Simulation summary

Q: What does r2SCAN give for C segregant at the Ti-terminated Ir(111)/TiN(111) coincidence interface (one solute atom per 1.02 nm², matched at 16:13 surface cells, rotated by 13.9°, TiN strained by 0.8% and 0.8%) (remark: not checked against measurements; an idealized interface, with no sites tried inside the TiN; the conductor would break within itself first)?
A: The fracture-surface segregation energy of an interstitial solute relative to bulk Ir, solute on the Ir side (negative if bound) is -2.41 eV.

Q: What does r2SCAN give for sigma-5 (310)[001] symmetric tilt grain boundary in fcc Ir with N impurity (one solute atom per 0.94 nm²) (remark: not checked against measurements)?
A: The energy change on moving the solute from an interstitial site in bulk Ir to its most stable site on either fracture surface is -3.35 eV.